First-principles data

| compound | symmetry | functional | average B-site bond length (4 nearest neighbors) [angstrom] |
|---|---|---|---|
| InBAsSb | Pm | r²SCAN | 2.185 |